DFT results

HfO₂/SiO₂ on a (001)-oriented silicon substrate, Si dangling bond (backed by three Si) (charge -1; 0.4 Å into the Si from the Si/SiO2 interface at the channel's lower face; nearest its centre are Si at 0.0 Å, Si at 2.4 Å and Si at 2.4 Å) in a stack / PBEsol on HSE06 geometries (remark: atoms' shifts narrowly missed their lab check; one small model of the interface) / initial-state contribution to the defect-induced O 1s binding-energy shift ΔEB of an individual atom 3.5 Å from the defect center (algebraically largest of 3 distinct shifts at that distance) -0.22 eV / defect-induced initial-state Si 2p core-level shift for one atom 3.5 Å from the defect center -0.18 eV / defect-induced ΔEB(Si 2p) (initial state, averaged over 2 atoms 3.7 Å from the defect center) -0.34 eV / defect-induced initial-state Si 2p core-level shift for one atom 3.8 Å from the defect center -0.31 eV / defect-induced ΔEB(Si 2p) (initial state, averaged over 3 atoms 3.9 Å from the defect center) -0.30 eV / defect-induced initial-state O 1s core-level shift for one atom 3.9 Å from the defect center -0.23 eV
atomistic model 2 of SiO₂ on the (110) surface of silicon, Si dangling bond (backed by three Si, a centre of the Pb family) (charge +1; 2.6 Å into the Si from the interface; nearest its centre are Si at 0.0 Å, Si at 2.2 Å and Si at 2.3 Å) in a stack / PBEsol on HSE06 geometries (remark: atoms' shifts narrowly missed their lab check; one small model of the interface) / defect-induced initial-state O 1s core-level shift for one atom 4.0 Å from the defect center 0.28 eV
amorphous HfO2 on amorphous In3GaZn2O8, interstitial H (charge +1; 0.2 Å into the amorphous HfO2 from the interface; nearest its centre are H at 0.0 Å, O at 1.0 Å and O at 2.1 Å) in a stack / PBEsol on HSE06 geometries (remark: atoms' shifts narrowly missed their lab check; one small model of the interface) / defect-induced initial-state O 1s core-level shift for one atom 3.1 Å from the defect center 0.18 eV / defect-induced initial-state In 3d core-level shift for one atom 3.2 Å from the defect center 0.14 eV / initial-state O 1s BE shift due to the defect for the atom with the lower of 2 distinct values 3.6 Å from its center 0.19 eV / initial-state O 1s core-level shift (CLS) in binding energy due to the defect for a single atom at 3.6 Å from its centre (higher in value of 2 inequivalent sites there) 0.35 eV
amorphous HfO₂ capacitor with TiN(001) electrodes and 5.2 excess O atoms per nm², Al on Ti's site (0.9 Å outside the electrode's outer plane; nearest its centre are Al at 0.0 Å, O at 1.8 Å and O at 1.8 Å) in a stack / PBEsol on r2SCAN geometries (remark: atoms' shifts narrowly missed their lab check; one small model of the interface; the stack has a lower, rebuilt form; includes a wider rearrangement of the stack; atoms move off their sites) / defect-induced initial-state O 1s core-level shift for one atom 3.5 Å from the defect center -0.03 eV / initial-state N 1s BE shift due to the defect for the atom with the lower of 2 distinct values 3.5 Å from its center -0.36 eV / initial-state N 1s core-level shift (CLS) in binding energy due to the defect for a single atom at 3.5 Å from its centre (higher in value of 2 inequivalent sites there) -0.30 eV
Si₄O₅N₂/Si(001) interface, N vacancy (charge +1; 1.0 Å into the amorphous Si4O5N2 from the interface; nearest its centre are O at 0.3 Å, Si at 1.7 Å and Si at 1.9 Å) in a stack / PBEsol on HSE06 geometries (remark: atoms' shifts narrowly missed their lab check; one small model of the interface; atoms move off their sites) / defect-induced initial-state O 1s core-level shift for one atom 0.3 Å from the defect center 0.60 eV / defect-induced initial-state Si 2p core-level shift for one atom 1.7 Å from the defect center 0.54 eV / defect-induced initial-state Si 2p core-level shift for one atom 1.9 Å from the defect center 0.40 eV / defect-induced initial-state Si 2p core-level shift for one atom 2.5 Å from the defect center 0.04 eV / defect-induced initial-state O 1s core-level shift for one atom 2.6 Å from the defect center 0.42 eV / initial-state O 1s BE shift due to the defect for the atom with the lower of 2 distinct values 2.7 Å from its center 0.33 eV
amorphous Al2O3 on amorphous InGaZnO4, O vacancy with added 2 F (charge 0; 0.5 Å into the amorphous Al2O3 from the interface; nearest its centre are F at 0.9 Å, F at 1.4 Å and Al at 1.6 Å) in a stack / PBEsol on HSE06 geometries (remark: atoms' shifts narrowly missed their lab check; one small model of the interface; includes a wider rearrangement of the stack; atoms move off their sites) / defect-induced initial-state O 1s core-level shift for one atom 3.2 Å from the defect center 0.33 eV / defect-induced initial-state In 3d core-level shift for one atom 3.3 Å from the defect center 0.42 eV / initial-state O 1s BE shift due to the defect for the atom with the lower of 2 distinct values 3.4 Å from its center -0.48 eV / initial-state O 1s core-level shift (CLS) in binding energy due to the defect for a single atom at 3.4 Å from its centre (higher in value of 2 inequivalent sites there) 0.19 eV / defect-induced initial-state Al 2p core-level shift for one atom 3.4 Å from the defect center 0.14 eV / defect-induced initial-state Al 2p core-level shift for one atom 3.5 Å from the defect center 0.56 eV
amorphous Al2O3 on amorphous SiO2, interstitial H (charge +1; 5.1 Å into the amorphous Al2O3 from the interface; nearest its centre are H at 0.0 Å, O at 1.0 Å and O at 1.5 Å) in a stack / PBEsol on HSE06 geometries (remark: atoms' shifts narrowly missed their lab check; one small model of the interface; includes a wider rearrangement of the stack) / defect-induced initial-state O 1s core-level shift for one atom 1.0 Å from the defect center 1.82 eV / defect-induced initial-state O 1s core-level shift for one atom 1.5 Å from the defect center 1.14 eV / defect-induced initial-state Al 2p core-level shift for one atom 2.3 Å from the defect center 0.58 eV / defect-induced initial-state Al 2p core-level shift for one atom 2.4 Å from the defect center 0.77 eV / defect-induced initial-state Al 2p core-level shift for one atom 2.5 Å from the defect center 0.56 eV / initial-state Al 2p BE shift due to the defect for the atom with the lower of 2 distinct values 2.6 Å from its center 0.61 eV
amorphous Al₂O₃ on the (001) surface of bixbyite In₂O₃, O vacancy with added 2 F (charge 0; 0.8 Å into the amorphous Al2O3 from the interface; nearest its centre are F at 0.9 Å, Al at 1.7 Å and F at 1.8 Å) in a stack / PBEsol on HSE06 geometries (remark: atoms' shifts narrowly missed their lab check; one small model of the interface; includes a wider rearrangement of the stack) / initial-state O 1s BE shift due to the defect for the atom with the lower of 2 distinct values 3.3 Å from its center 0.03 eV / initial-state O 1s core-level shift (CLS) in binding energy due to the defect for a single atom at 3.3 Å from its centre (higher in value of 2 inequivalent sites there) 0.31 eV / defect-induced initial-state O 1s core-level shift for one atom 3.6 Å from the defect center -0.07 eV / defect-induced initial-state O 1s core-level shift for one atom 3.9 Å from the defect center -0.42 eV / defect-induced initial-state O 1s core-level shift for one atom 4.0 Å from the defect center 0.03 eV / defect-induced initial-state In 3d core-level shift for one atom 4.1 Å from the defect center 0.33 eV
orthorhombic Hf0.5Zr0.5O2 between TiN(111) electrodes with 5.6 more O per nm², Cl on O's site (1.6 Å into the orthorhombic Hf0.5Zr0.5O2 from the electrode's outer plane that the polarization points away from; nearest its centre are Cl at 0.0 Å, Ti at 2.4 Å and Ti at 2.5 Å) in a stack / PBEsol on r2SCAN geometries (remark: atoms' shifts narrowly missed their lab check; one small model of the interface; the oxide has a head-to-head domain wall) / defect-induced ΔEB(O 1s) (initial state, averaged over 2 atoms 2.9 Å from the defect center) -0.05 eV / defect-induced initial-state Zr 3d core-level shift for one atom 2.9 Å from the defect center 0.02 eV / initial-state contribution to the defect-induced O 1s binding-energy shift ΔEB, averaged over 2 atoms 3.0 Å from the defect center (algebraically lower of 2 distinct shifts at that distance) 0.04 eV / initial-state O 1s core-level shift (CLS) in binding energy due to the defect for a single atom at 3.0 Å from its centre (higher in value of 2 inequivalent sites there) 0.10 eV / defect-induced initial-state Zr 3d core-level shift for one atom 3.1 Å from the defect center 0.09 eV / defect-induced ΔEB(N 1s) (initial state, averaged over 2 atoms 3.2 Å from the defect center) 0.01 eV
amorphous Al2O3 on amorphous InGa3Zn2O8, interstitial H (charge +1; 0.7 Å into the amorphous InGa3Zn2O8 from the interface; nearest its centre are H at 0.0 Å, O at 1.0 Å and O at 2.0 Å) in a stack / PBEsol on HSE06 geometries (remark: atoms' shifts narrowly missed their lab check; one small model of the interface; includes a wider rearrangement of the stack) / defect-induced initial-state O 1s core-level shift for one atom 2.8 Å from the defect center 0.29 eV / defect-induced initial-state O 1s core-level shift for one atom 2.9 Å from the defect center 0.46 eV / initial-state O 1s BE shift due to the defect for the atom with the lower of 2 distinct values 3.0 Å from its center 0.15 eV / initial-state O 1s core-level shift (CLS) in binding energy due to the defect for a single atom at 3.0 Å from its centre (higher in value of 2 inequivalent sites there) 1.56 eV / defect-induced initial-state Zn 2p core-level shift for one atom 3.0 Å from the defect center 0.49 eV / defect-induced initial-state Al 2p core-level shift for one atom 3.2 Å from the defect center 0.30 eV
(100)-oriented orthorhombic Hf₀.₅Zr₀.₅O₂ on amorphous SiO₂, O vacancy (charge -2; 1.8 Å into the orthorhombic Hf0.5Zr0.5O2 from the interface; nearest its centre are Zr at 1.8 Å, Hf at 1.8 Å and Zr at 2.1 Å) in a stack / PBEsol on HSE06 geometries (remark: atoms' shifts narrowly missed their lab check; one small model of the interface; the alloy is an ordered stand-in) / initial-state O 1s BE shift due to the defect for the atom with the lower of 2 distinct values 3.2 Å from its center -0.33 eV / initial-state O 1s core-level shift (CLS) in binding energy due to the defect for a single atom at 3.2 Å from its centre (higher in value of 2 inequivalent sites there) -0.19 eV / defect-induced initial-state Zr 3d core-level shift for one atom 3.2 Å from the defect center -0.56 eV / defect-induced initial-state O 1s core-level shift for one atom 3.6 Å from the defect center -0.41 eV / defect-induced initial-state O 1s core-level shift for one atom 3.7 Å from the defect center -0.22 eV
monoclinic HfO2(001) on amorphous SiO2, interstitial H (charge +1; 0.4 Å into the amorphous SiO2 from the interface; nearest its centre are H at 0.0 Å, O at 1.0 Å and O at 2.2 Å) in a stack / PBEsol on HSE06 geometries (remark: atoms' shifts narrowly missed their lab check; one small model of the interface) / defect-induced initial-state O 1s core-level shift for one atom 1.0 Å from the defect center 1.77 eV / defect-induced initial-state O 1s core-level shift for one atom 2.2 Å from the defect center 0.59 eV / defect-induced initial-state O 1s core-level shift for one atom 2.4 Å from the defect center 0.50 eV / defect-induced initial-state O 1s core-level shift for one atom 2.5 Å from the defect center 0.39 eV / defect-induced initial-state Si 2p core-level shift for one atom 2.6 Å from the defect center 0.44 eV / initial-state Hf 4f BE shift due to the defect for the atom with the lower of 2 distinct values 2.7 Å from its center 0.70 eV